Task: estimate the HSE06 ΔSCF on r²SCAN+rVV10 geometries result for a Mg atom (in C5H5Mg; bonded to 5 C, and to 3 O of the surface) of the adsorbed product of the step O-H* + MgCp2 → O-Mg(C5H5)* + CpH on hydroxylated MgO(111), with 13.1 bridging OH per nm² (coverage 1.09 per nm²) (remark: its lab check passed, but had no case like this; the product may have lower forms).
Answer: core-level Mg 2p3/2 binding-energy shift (relative to the substrate's own line) 1.21 eV

Q: What does r²SCAN ΔSCF on r²SCAN+rVV10 geometries give for a Mg atom (in C5H5Mg; bonded to 2 C, and to 3 N of the surface) of the adsorbed product of the step N-H* + MgCp2 → N-Mg(C5H5)* + CpH on β-Si3N4(0001) (6.0 NH2/nm², 6.0 NH/nm²) (surface coverage 0.67 nm⁻²) (remark: not checked against measurements; the product may have lower forms)?
A: The core-level Mg 2p3/2 binding-energy shift (relative to Mg bonded to 10 C in gaseous MgCp2) is -2.65 eV, the initial-state part of the Mg 2p3/2 shift (relative to Mg bonded to 10 C in gaseous MgCp2) is -1.49 eV and the final-state (screening) part of the Mg 2p3/2 shift (relative to Mg bonded to 10 C in gaseous MgCp2) is -1.16 eV.